Simulation summary

We ran HSE06@PBE on Cs6CdZnBr10 in I-42m, no. 121 and found that its calculated minimum direct band gap is 4.431 eV.

We ran HSEsol on wurtzite AlSb in P63mc and found that its calculated minimum direct band gap is 1.593 eV. When AlSb (F-43m) is measured, the smallest direct gap is 2.21 eV (298 K).

When Li2BiNbO6 in R3 (+1% uniaxial strain along [0001]) is calculated with DFT-PBEsol, the calculated minimum direct band gap is 1.647 eV.

We ran DFT-PBEsol on cubic perovskite CsCaF3 in Pm-3m, no. 221 (+2% (001) biaxial strain, out-of-plane dimension fixed) and found that its calculated minimum direct band gap is 6.911 eV.